DFT results

hybrid DFT (HSE06) predicts that ordered Hf0.5Ti0.5Au (No. 12) has a density of states within about 0.4 eV of the Fermi level of 0.373 states/eV per atom, a spin polarisation near the Fermi level of 1.49 %, a largest spin moment on one atom of 1.314 μB and an energy of mixing from TiAu and HfAu in the Pmma structure of -71.99 meV/atom. DFT (r2SCAN) gives a neutral Fe-on-Ni antisite (site 5 of 5) in Mn2FePdNi8 (Amm2) (24-atom cell) a density of states within about 0.4 eV of the Fermi level of 0.526 states/eV per atom, a spin polarisation near the Fermi level of -40.06 %, a net spin moment of the cell of 35.27 μB and a largest spin moment on one atom of 3.776 μB. DFT (PBEsol) predicts that a Mg dopant on a Rh site (Mg_Rh) (12-fold site) in Al5Rh2 (No. 194) (1 in 8) has a density of states within about 0.4 eV of the Fermi level of 0.261 states/eV per atom. BLYP predicts that a neutral C interstitial (C_i) in SnHf2Sb3 (No. 115) (24-atom cell) has a density of states within about 0.4 eV of the Fermi level of 0.316 states/eV per atom.